{"formula": "orthorhombic Sr3Zn2Sn2", "sg": "Immm", "case": "(100) facet, 11.4 Å film", "xc": "DFT-r2SCAN", "E_surf [J m-2]": 0.9}
{"formula": "orthorhombic ScFe5Ga7", "sg": "Imm2", "case": "neutral interstitial hydrogen atom (H_i), 26-atom cell, from the pure elements", "xc": "DFT-r2SCAN", "formation energy E_f [eV]": 0.4}